Computed values

Q: What does HSE06@PBE give for W4S7Se (Pm)?
A: The theoretical band gap Eg is 1.3 eV.

Task: estimate the rev-vdW-DF2 result for ordered CdTe0.5Se0.5 (P4mm, no. 99).
Answer: ΔEf -0.4 eV per atom

Q: What does PET-OMat-S (machine-learned potential) give for ordered Na0.5Li0.5WO2 (C2/m, no. 12)?
A: The lowest optical phonon frequency at Γ (imaginary shown as negative) is 66.04 cm⁻¹.

Task: estimate the LDA result for VWS4 (P-6m2, no. 187).
Answer: density of states N(E) averaged over approximately EF ± 0.2 eV 0.500 states/eV per atom and maximum site-projected spin moment 0.002 μ_B

Task: estimate the SCAN result for fluorite-type cobalt disilicide (Fm-3m, no. 225) (P = 12 GPa).
Answer: density of states N(E) averaged over approximately EF ± 0.2 eV 0.300 states/eV per atom and mean Fermi speed 8.301 10⁵ m/s

Q: What does Tersoff (force field) give for SiGe11 (P3m1, no. 156)?
A: The volume per atom is 22 Å^3/atom.

Q: What does GGA-PBE give for ordered Hf0.5Zr0.5VSi2 (Pmm2, no. 25) (P = 10 GPa)?
A: The density of states N(E) averaged over approximately EF ± 0.2 eV is 0.484 states/eV per atom.

Q: What does PET-OMat-S (machine-learned potential) give for CoVSi (F-43m, no. 216)?
A: The B0 is 190 GPa.